{"compound": "reaction CO* → C* + O* on Al/Co-terminated CoAl(110) precovered with 6.6 O per nm²", "system": "cell cross-section 0.91 nm^2", "method": "optB88-vdW//rev-vdW-DF2", "remark": "the same calculation in rev-vdW-DF2 missed its lab check on clean surfaces' barriers; any barrier to entering the layer is left out", "apparent activation energy relative to the gas-phase reactant [eV]": -0.67}
{"compound": "(-111)-oriented monoclinic HfO2 after surface hydroxylation (2.3 × 10¹⁴ terminal and 2.3 × 10¹⁴ bridging OH groups/cm²)", "system": "surface O atom (bonded to 3 Hf, and to Sn of the adsorbate; 1.3 Å below the adsorbate-free surface's top heavy atom) beside the adsorbed product of the step O-H* + Sn(NMe2)4 → O-Sn(NMe2)3* + HNMe2, adsorbed at a surface density of 0.76 × 10¹⁴ per cm²", "method": "r2SCAN ΔSCF on r2SCAN+rVV10 geometries", "remark": "its lab check passed, but had no case like this; the product may have lower forms", "O 1s binding energy (referenced to the vacuum level of the adsorbate-free surface, calibrated to one measured line) [eV]": 534.98, "O 1s chemical shift referenced to the substrate's own O 1s line [eV]": -0.22, "O 1s BE shift from the substrate line (initial-state part only) [eV]": -0.20, "core-hole screening contribution to the O 1s BE shift relative to the substrate signal [eV]": -0.02}
{"compound": "the first intermediate in the aqueous cleavage of the Ge-Si bond of GeH(OH)2-SiH3 (a cluster model of SiGe) by water (helped by NH3)", "system": "3 further explicit waters, etchant at 1 mol/L, associative path; at this point: adduct", "method": "ωB97M-V/SMD//B3LYP-D4", "Wiberg bond index (WBI) for the Ge-Si bond to the departing group": 0.93, "q_IAO(central Ge) [e]": 1.00, "partial charge on the leaving silicon from intrinsic atomic orbital analysis [e]": 0.37}
{"compound": "m-zirconium(IV) oxide", "system": "Ir_Zr defect, total magnetic moment 4 μB for q = +3 and 3 μB for q = +2", "method": "HSE06 hybrid DFT", "remark": "the spin is unsure; the host also self-traps holes; such barriers missed their lab check, and real ones can be far lower", "classical hole capture barrier at charge +2 from the configuration coordinate diagram [eV]": 0.15}
{"compound": "ordered Ga0.5Al0.5Sb", "space_group": "P-4m2", "system": "Br_Sb defect, ordered phase of the alloy", "method": "r2SCAN+rVV10 with HSE06 band edges", "remark": "a further charge may be stable", "most positive stable charge state [e]": 2, "lowest stable net charge [e]": 0.00}
{"compound": "Sb_6 cluster on H-terminated 4H-SiC(0001) (one H per top-layer Si atom)", "system": "best structure from the search, no reaction with the substrate", "method": "HSE06+D3(BJ)//r2SCAN+rVV10", "remark": "the same calculation in r2SCAN+rVV10 missed its lab check", "mean adsorption energy per atom relative to free atoms (positive = exothermic) [eV]": 2.45, "energy cost of dividing into two surface-bound clusters with 4 and 2 atoms [eV]": 1.63}
{"compound": "one adsorbed F atom on the bare (100) surface of ZrN", "method": "r2SCAN+rVV10", "remark": "the program warned about an electronic state", "shortest interatomic distance to Zr at the equilibrium adsorption site (lowest in energy) [Å]": 1.96, "adatom z coordinate at its ground-state site, with the clean surface's topmost atom at z = 0 [Å]": 2.11, "q_Bader at the most stable adsorption site [e]": -0.76, "adatom local spin magnetic moment, magnitude, by Hirshfeld analysis at the energetically most favorable site [μB]": 0.00}
{"compound": "(0001) surface of β-Si3N4 terminated by OH (6.0 nm⁻²) and NH (6.0 nm⁻²)", "system": "etch step (*N)2(*NH)Si(OH) + HF(g) + H2O(g) → (*N)(*NH)SiF(OH) + *NH + H2O(g) (HF breaking the Si-N back bond (to *N), with H2O as the proton's relay), supercell cross-section 1.50 nm²", "method": "HSE06-D3(BJ)//r2SCAN+rVV10 with a CCSD(T) cluster correction", "remark": "r2SCAN+rVV10 missed its lab check on barriers; a higher saddle may lie on the way; the saddle covers only a later part of the step; the saddle covers only part of the step; the surface is metastable, as it has a lower form", "reverse barrier from the adsorbed products [eV]": 0.81}
{"compound": "CH3O on the (0001) surface of ruthenium precovered with 5.9 CH3 species per nm²", "system": "cell cross-section 1.02 nm^2", "method": "r2SCAN+rVV10//rev-vdW-DF2", "remark": "the same calculation in rev-vdW-DF2 missed its lab check on clean surfaces", "ΔE_form with CH4, H2O and H2 gases as the energy reference [eV]": 0.78, "change in E_ads with respect to the pristine surface (positive = less strongly bound) [eV]": 0.46}
{"compound": "Ge(111), with one H on each top Ge atom", "system": "etch step I(g) → I (on the site's own Ge), with none of the surface's bonds parted (the first reaction of I• near the Ge-Ge back bond of (*Ge)3GeI), 1.25 nm² cell", "method": "r2SCAN+rVV10", "remark": "its electronic state is in doubt; the product is barely a minimum", "length of the Ge–I bond formed in the reaction, in the product geometry [Å]": 2.89}
{"compound": "Rh (elemental rhodium)", "space_group": "Fm-3m", "system": "random substitution of rhodium by silver, mean over directions with stationary atoms, 2.9 defects for every 100 sites of the host lattice", "method": "r2SCAN + Kubo-Greenwood on PBEsol geometries", "residual resistivity ρ0 [μΩ cm]": 6.7, "residual resistivity per unit defect concentration [μΩ cm per % of sites]": 2.3}
{"compound": "gaseous ZnPh2", "system": "name: diphenylzinc", "method": "G0W0@ωB97X-D3(BJ)//ωB97X-D3(BJ)", "remark": "not checked against measurements", "negative of the energy of occupied level 8 relative to vacuum, counted from the highest, degenerate levels grouped [eV]": 14.3, "negative of the energy of occupied level 9 relative to vacuum, counted from the highest, degenerate levels grouped [eV]": 14.6, "negative of the energy of occupied level 10 relative to vacuum, counted from the highest, degenerate levels grouped [eV]": 15.1, "negative of the energy of occupied level 11 relative to vacuum, counted from the highest, degenerate levels grouped [eV]": 15.3, "negative of the energy of occupied level 12 relative to vacuum, counted from the highest, degenerate levels grouped [eV]": 16.4, "negative of the energy of occupied level 13 relative to vacuum, counted from the highest, degenerate levels grouped [eV]": 16.6}
{"compound": "the reaction Co(Me-amd)2* → Co(Me-amd)* + Me-amd* on Si-terminated CoSi2(111) precovered with 5.4 CH3 per nm²", "system": "1.49 nm² cell, Me-amd: N,N'-dimethylacetamidinate", "method": "rev-vdW-DF2", "remark": "this method missed its lab check on clean surfaces' barriers; the barrier may be far too high, as the path may not begin at the reactant's lowest pose; the surface itself rearranges; the barrier may be far too high, as the top wasn't joined to the reactant; no saddle, as the path falls straight to the products", "energy of the highest point on the proposed path relative to the gas-phase reactant [eV]": -2.48}
{"compound": "fluorine-passivated Si(100)-2×1 surface with a single F on every dimer atom", "system": "reacted Si2H6 (split into H4Si (with no bond to the surface) and FH2Si (with F from the slab, on Si)), adsorbed at a surface density of 0.85 × 10¹⁴ per cm²", "method": "r2SCAN on r2SCAN+rVV10 geometries", "remark": "other products may be lower", "vacuum level (VL) shift due to the adsorbate, referenced to the adsorbate-free surface [eV]": -0.59}
{"compound": "clean bixbyite In2O3(111) surface", "system": "etch step *OH + *OH → *O + H2O(g) (H2O forming from OH and a neighbouring OH; once the site has reacted with 2 HCl), supercell cross-section 1.78 nm²", "method": "RPBE//r2SCAN+rVV10", "remark": "not checked against measurements; a better way to the gas may need less; the product is barely a minimum", "E_des of the gaseous product [eV]": 0.59}
{"compound": "GaN (gallium mononitride)", "system": "nearest-neighbor B_Ga–Li_Ga pair, total spin moment of 1 μB in the +1 charge state and 0 μB in the 0 charge state, with a metastable structure in the 0 charge state", "method": "HISS", "remark": "the same atoms are lower as another defect", "configuration coordinate displacement ΔQ for the +1/0 transition [amu^½ Å]": 4.47, "largest atomic displacement between the +1 and 0 charge states [Å]": 0.45}
{"compound": "unmodified RuAl (110) surface", "system": "ordered monolayer of the alcohol C18H38O (R-OH → RO* + ½ H2, R = octadecyl)", "method": "rev-vdW-DF2", "remark": "this kind of calculation missed its lab check; r2SCAN+rVV10's magnetism here may be an artefact", "optimal packing density among 3.19, 3.99 and 5.32 (lowest energy per molecule) [molecules/nm²]": 3.99}
{"compound": "OH-terminated amorphous InGaZnO4 (6.9 OH nm⁻²)", "system": "band of the twist of CH2 bonded to C and N (mixed with the rock of CH3 bonded to C; the lower in wavenumber of 2 such; one mode per cell) at the reacting site before the step O-H* + O-SiH2(NEt2)* → (O)2SiH2* + HNEt2 (earlier: SiH2(NEt2)2 binds at O-H and loses NEt2 as HNEt2), supercell cross-section 1.2 nm²", "method": "r2SCAN+rVV10", "remark": "not checked against measurements; one small patch, and a learned potential made the glass", "infrared intensity per cell for polarization perpendicular to the surface [km/mol]": 3.0}
{"compound": "amorphous In-Zn-O with In:Zn = 1:5", "system": "O atom (bonded to 4 Zn; 3.70 Å from the defect) at an O vacancy with one H 2.3 Å away (charge -1; as H on metal; the missing O was bonded to 1 In and 4 Zn; the metals nearest to the vacant site are Zn at 1.5 Å, Zn at 1.7 Å, Zn at 2.0 Å, Zn at 2.4 Å and In at 2.4 Å)", "method": "HSE06 on r2SCAN geometries", "remark": "such values missed their lab check; a learned potential made the glass; it may ionize in a larger cell; metals trap two of the electrons, and in HSE06 such forms are almost never as stable as charge +1; the sign means little, as η is near 1", "¹⁷O quadrupolar coupling constant C_Q [MHz]": 1.82}
{"compound": "gaseous SiH2(OMe)2", "system": "name: dimethoxysilane", "method": "binary-encounter-Bethe (BEB) theory on Hartree-Fock orbitals with an ωB97M-V threshold", "remark": "this method missed its lab check", "peak total electron-impact ionisation cross-section [Å²]": 11.7}
{"compound": "amorphous In-Zn oxide (In:Zn = 2:1)", "system": "In atom (with a share of the trapped electrons; neighbours O at 2.12, 2.16, 2.24 and 2.26 Å; nearest metal In at 2.92 Å; 2.81 Å from the defect) at interstitial H (charge -1; as a hydroxyl; nearest metals Zn at 2.5 Å, Zn at 2.6 Å, Zn at 2.6 Å, In at 2.7 Å and In at 2.8 Å)", "method": "LAK on r2SCAN geometries", "remark": "such values missed their lab check, which had only other elements; a learned potential made the glass; it may ionize in a larger cell; metals trap two of the electrons, and in HSE06 such forms are almost never as stable as charge +1; the sign means little, as η is near 1", "¹¹⁵In nuclear quadrupole coupling constant (C_Q) [MHz]": -229, "asymmetry parameter η of the electric field gradient tensor": 0.82}
{"compound": "dissociation of adsorbed AlH3Cl into AlH3* and Cl* on Al-terminated Ni2Al3(10-11)", "method": "rev-vdW-DF2", "Al-Cl separation at the saddle point for the dissociating bond [Å]": 2.88, "imaginary frequency of the transition state (magnitude, rigid slab) [1/cm]": 43, "Bader charge on the adsorbate in the transition state (net) [e]": -1.35, "ZPE correction to Ea,fwd [eV]": -0.04}
{"compound": "Ir(100) slab, initially bare, with F surface coverage of 0.9 atoms per square nanometre", "system": "reaction 1/2 F2(g) → F(surface), 1.18 nm^2 surface supercell", "method": "rev-vdW-DF2//r2SCAN+rVV10", "remark": "r2SCAN+rVV10 missed its lab check", "integral reaction energy at this coverage, averaged from zero coverage [eV]": -2.69}
{"compound": "amorphous In-Ga-Zn oxide (In:Ga:Zn = 2:1:3)", "system": "Zn atom (bonded to 4 O; 2.83 Å from the defect) at an O vacancy (charge +2; the missing O was bonded to 3 In and 1 Zn; nearest metals In at 2.2 Å, Zn at 2.4 Å, In at 2.4 Å, In at 2.5 Å and Zn at 2.8 Å)", "method": "r2SCAN meta-GGA", "remark": "not checked against measurements; a learned potential made the glass; without the cell's charged background, about 0.2 eV higher per unit of positive charge; with the core hole its sign may differ", "ΔEB(Zn 1s, initial state) with respect to the pristine-film Zn average [eV]": -0.08, "initial-state zinc 1s core-electron binding energy minus that of the same atom without the defect [eV]": 0.10}